At the DFT (PBEsol) level, InO₄P (I4̄) shows a lattice constant a of 5.220 Å, a lattice constant c of 7.672 Å, a density of 3.333 g/cm³, a mean distance to the nearest neighbour of 1.628 Å and a shortest distance between two atoms of 1.546 Å. As measured, InO4P (orthorhombic, Cmcm) has a density of 4.828 g/cm³.

At the DFT (r2SCAN) level, a substitutional Re impurity at the Ti site (ReTi) in Heusler AlCu₂Ti (1 in 8) shows a lattice constant a of 5.971 Å, a mean distance from the doped site to its 8 nearest neighbours of 2.631 Å and a change in volume per atom of -0.486 %.

According to DFT (PBEsol), a substitutional Lu impurity at the U site (LuU) in Pt₂Si₂U (Fmmm) (1 in 6) has a lattice constant a of 5.547 Å, a lattice constant b of 5.818 Å, a lattice constant c of 10.22 Å, a mean distance from the doped site to its 16 nearest neighbours of 3.148 Å and a change in volume per atom of -0.105 %.

At the DFT (r2SCAN) level, Co₇Ge₃Si (P3m1) shows a lattice constant a of 3.905 Å and a lattice constant c of 10.01 Å.